| compound | symmetry | case | method | remark | result |
|---|---|---|---|---|---|
| hafnium zirconate (HfZrO4) | Pc | C_O–Y_Hf complex, polar orthorhombic phase, Hf and Zr in alternate (001) planes, charge +1, on the O site with 2 Zr at 2.04 to 2.16 Å and 1 Hf at 2.13 Å, atom: Y with 7 O at 2.15 to 3.00 Å, part of the defect | r2SCAN ΔSCF | such values missed their lab check, which had only other elements | Y 3d BE shift referenced to the yttrium-on-hafnium defect with charge -1 0.58 eV; initial-state component of the Y 3d XPS chemical shift, referenced to yttrium substituting for hafnium in the -1 charge state 0.65 eV; Y 3d XPS shift due to final-state effects (referenced to yttrium substituting for hafnium in the -1 charge state) -0.07 eV |
| (V_O + 2H) defect near the interface of orthorhombic Hf0.5Zr0.5O2(100) on an amorphous SiO2 layer | - | a-SiO2 side of interface 1, d = 1.9 Å | hybrid DFT (HSE06) | one site in one model; the passivant doesn't stay bonded at the defect; not checked against measurements | total energy gain from adding 2 free H atoms, charge state 0 throughout 4.30 eV; binding energy (positive if bound) relative to 2 free H atoms (Fermi level at mid-gap of orthorhombic Hf0.5Zr0.5O2) 6.07 eV |
| α-cristobalite SiO2 cut along the (101) plane and hydroxylated to 4.9 Q³ Si–OH groups per nm² | - | etch step (*O)3SiF + HF(g) + H2O(g) → (*O)2SiF2 + *OH + H2O(g) (HF breaking the Si-O back bond, with H2O as the proton's relay; biaxially strained by +2%), lateral cell size: 1.70 nm² | r2SCAN+rVV10 | this method missed its lab check on barriers; a better way to the gas may need less; a higher saddle may lie on the way; a lower path may exist | ΔE_overall (maximum of later-state minus earlier-state energy, incl. desorption) 1.18 eV |
| the first transition state in the aqueous cleavage of the Si-O bond of Si(OH)2-O in the ring Si(OH)2O(SiH2O)2 (a cluster model of strained SiO2) by HO2⁻ (keeping its O-O bond) | - | 3 further explicit waters, etchant at 1 mol/L, associative path; at this point: Si-O forms | ωB97M-V/SMD//B3LYP-D4 | - | Si-O WBO (bond to leaving group) 0.67; IAO partial charge of the central Si 1.88 e; intrinsic atomic orbital (IAO) charge of the departing oxygen -1.02 e; Wiberg index of the developing Si···O bond 0.20 |
| the gas-phase abstraction Ru(chd)(CO)3 + F → Ru(cyclo[CH2CHCHCHCHCH])(CO)3 + HF | - | chd: 1,3-cyclohexadiene | ωB97X-D3(BJ) | - | reaction entropy change ΔS at 298 K and a pressure of 1 bar 36.7 J/(mol K); ΔZPVE from reactants to products -12.9 kJ/mol |
| Ti(0001)-supported Zn2 cluster | - | most favorable adsorption geometry found, cluster unreacted with the surface | RPBE | the same calculation in r2SCAN+rVV10 missed its lab check; the slab's magnetism may be an artefact | binding energy per atom relative to isolated adatoms (positive = bound) 0.02 eV; ΔE for detaching one adatom to infinite separation on the surface 0.05 eV; E_form per atom (vs. bulk metal) -0.47 eV; binding energy per atom relative to free atoms (positive = bound) 1.21 eV |
| H at an interstitial site in amorphous In-Ga oxide (In:Ga = 1:5 at. ratio) | - | independent structural model 2 with 180 atoms | HISS + transition-state theory with r2SCAN prefactors | a learned potential made the glass; the activation energy is too high, to judge by measurements | log10(D [cm²/s]) (q = +1, T = 100 °C) -18.2; log10(D [cm²/s]) (q = +1, T = 200 °C) -14.9; log10(D [cm²/s]) (q = +1, T = 300 °C) -12.7; log10(D [cm²/s]) (q = +1, T = 400 °C) -11.1 |
| Ge(111), with one H on each top Ge atom | - | etch step (*Ge)SiBr3 + H2O(g) → *GeH + SiBr3(OH)(g) (H2O breaking the last Si-Ge back bond), 1.25 nm² cell | transition-state theory on RPBE//r2SCAN+rVV10 | r2SCAN+rVV10 missed its lab check on barriers | log10 of the forward rate per vacant site (s⁻¹) from the gas at a reactant partial pressure of 1 Torr and 25 °C -24.7; log10 of the forward rate per vacant site (s⁻¹) from the gas at a reactant partial pressure of 1 Torr and 250 °C -13.3; log10 of the forward rate per vacant site (s⁻¹) from the gas at a reactant partial pressure of 1 Torr and 600 °C -7.1 |
| aqueous cleavage of the Si-P bond of Si(OH)3-PH2 (a cluster model of phosphorus-doped silicon) by HF | - | extra explicit waters: 3, etchant: 1 M, mechanism: associative | B3LYP-D4/C-PCM | this method missed its lab check | Gibbs free energy at 25 °C of the upper point relative to the lower point (points taken from the ωB97M-V barrier) 64.5 kJ/mol |
| the reaction SiCl2I2* → SiCl2I* + I* on Co/Si-terminated CoSi2(110) | - | - | harmonic transition-state theory on RPBE//rev-vdW-DF2 | - | log10(k1/s⁻¹), forward step, T = 200 °C 9.2; log10(k1/s⁻¹), forward step, T = 300 °C 9.9; log10(k1/s⁻¹), forward step, T = 400 °C 10.4; log10 of the reverse reaction rate per site in s⁻¹ at unit coverages and 300 °C -1.3; log10 of the reactive sticking coefficient at 300 °C -8.6 |
| reaction Ru(CH2CHCHCH2)(PhEt)* → Ru(PhEt)* + CH2CHCHCH2* on Ru(0001) precovered with 1.3 PhEt per nm² | - | 1.59 nm² cell, PhEt: ethylbenzene | rev-vdW-DF2 | the barrier may be far too high, as the path may not begin at the reactant's lowest pose; DFT didn't follow the whole path | r(Ru···C) of the scissile bond in the transition structure 3.09 Å; ν‡ (magnitude of the imaginary frequency, fixed slab) 58 cm⁻¹; net Bader charge of the adsorbate at the transition state -0.94 e; ΔZPE‡ (forward) -0.07 eV |
| [Cd(C2H4NO2)(OH)(H2O)4](aq) | - | octahedral, singlet, ligand bound by 1 amine N; ligand, in any protonation state: glycinate | ωB97M-V/SMD//B3LYP-D4 with no outer waters | - | Cd–N(amine) Wiberg bond index 0.18; cadmium–hydroxo Wiberg bond order (WBO) 0.26; Wiberg index of the cadmium–water bond 0.07 |
| gallium monoarsenide (GaAs) | - | As_Ga–C_As complex, lowest formation energy configuration for each q | DFT (r2SCAN) | - | algebraically smallest eigenvalue of Pij, the elastic dipole tensor, in the +1 charge state with EF at the valence-band edge (positive if the crystal expands) -10.9 eV; second-largest principal value of the elastic dipole tensor Pij at q = +1 with the Fermi level at the valence band edge (positive sign for expansion) -10.3 eV; highest principal component of the elastic dipole tensor, P_max (charge state +1, Fermi level at the valence band maximum, positive for expansion of the host) -10.3 eV |
| HCHO* dissociation to CH2* + O* over Si-terminated HfSi(210) (lattice constants b < c < a) | - | - | r2SCAN+rVV10//rev-vdW-DF2 | the same calculation in rev-vdW-DF2 missed its lab check | forward activation barrier from the adsorbed reactant 0.87 eV; ETS − E(gas-phase reactant) -1.21 eV |
| CH3CH2I* → CH2CH2I* + H* on Mo(110) precovered with 5.3 I/nm² | - | periodic surface cell of 1.12 square nanometres | optB88-vdW//rev-vdW-DF2 | not checked against measurements; the layer rearranges into a higher form than its reference, and a lower one may exist | reaction energy at infinite separation of the adsorbed species 0.45 eV |
| adsorbate-free Pd (111) facet | - | O atom (bonded to Ru) of intact adsorbed RuO4, coverage 0.95 × 10¹⁴ cm⁻² | PBEsol ΔSCF on r2SCAN+rVV10 geometries | not checked against measurements; a charge-transfer final state, so the main line may lie higher | ΔBE(O 1s) vs. O bonded to Ru in RuO4(g) (adsorbate-free surface work function Φ added) -4.76 eV |